Calculated properties

Within PET-OMat-S (machine-learned potential), the (11-20) Pb₃Sn₂Se₂Te₃ surface (space group R3m) (4.4 Å thick) is found to have an E_surf of 0.15 J m-2. Cr₂Se₂ClI (space group Pmm2) was studied in revTPSS (remark: doubtful: the gap is so narrow that the bands may be inverted), where its conduction-band effective mass equals 0.49 m0. Within DFT-LDA, neutral Hg_Se (next to 1 Hg and 3 Zn) in Hg₃ZnSe₂Te₂ (space group R3m) (32-atom host supercell, chemical potentials taken from the elemental phases) (remark: doubtful: it includes the strain energy of another functional's geometry) is found to have a formation energy E_f of 2.01 eV. Within r2SCAN meta-GGA, F substituting for O (3-fold site) in K2Li2RhO4 (space group C2/m) (1 in 16) is found to have a total spin magnetic moment of the cell of 3 μ_B and a highest spin magnetic moment among all atomic sites of 0.559 μ_B. Within DFT-LDA, Sb substituting for Ag (site 1 of 2) in Ag3PSe4 (space group Pmn21) (1 in 12) (remark: doubtful: it includes the strain energy of another functional's geometry) is found to have a ΔE_sub of 0.43 eV. the (110) SrMoF₆ surface (space group Fm-3m) (9.2 Å thick) was studied in r2SCAN meta-GGA, where its average nearest-neighbor distance equals 2.001 angstrom, its film thickness (nucleus to nucleus) equals 8.774 angstrom and its minimum distance between any two atoms equals 1.863 angstrom. the (110) V₂Pd₅ surface (space group C2/c) (8.7 Å thick) was studied in HISS (remark: doubtful: it includes the strain energy of another functional's geometry), where its E_surf equals 1.42 J m-2. Within r2SCAN+SOC, Zr substituting for Ta (site 2 of 3) in TiTa3Mo4 (space group P4/mmm) (1 in 12) (remark: doubtful: it includes the strain energy of another functional's geometry) is found to have a ΔE_sub of 0.80 eV. Within DD-RSH-CAM, Ag_Ta in Ta₂O₅ (space group Cmmm) (on 1 of 8 sublattice sites) is found to have a calculated max. energy gap near E_F of 1.772 eV and a calculated highest occupied to lowest unoccupied eigenvalue gap of 0.990 eV. Measurements on undoped Ta2O5 (phase not stated) find a band gap of 3.9 eV. the (110) Cs₂AgRhF₆ surface (space group Fm-3m) (12.4 Å thick) was studied in DFT (PBEsol), where its calculated direct band gap equals 0.713 eV. Within vdW-DF3-opt2, F_P (5-fold site) in MoP₂ (space group Cmc2₁) (on 1 of 24 sublattice sites) is found to have a density of states within about 0.4 eV of the Fermi energy of 0.326 states/eV per atom. the (11-20) CaPtAl₂ surface (space group R3m) (10.8 Å thick) was studied in MS0 (remark: doubtful: it includes the strain energy of another functional's geometry), where its E_surf equals 1.23 J m-2. Within DFT-LDA, HfTiPt₉In (space group I4/mmm) is found to have a calculated band gap of 0.00 eV. the (100) Au₅Cu₂ surface (space group C2/c) (12.6 Å thick) was studied in PET-OMAD-S (machine-learned potential), where its E_surf equals 1.32 J m-2. A 2D sheet of CdClI (space group P2₁/m) (number of layers: 1) was studied in r2SCAN+D3(BJ)+SOC, where its cleavage energy E_cl equals 0.16 J m-2. The (110) surface of Ag3CuAl2 (space group P4mm) (4.3 Å film) was studied in r2SCAN meta-GGA, where its E_surf equals 1.07 J m-2.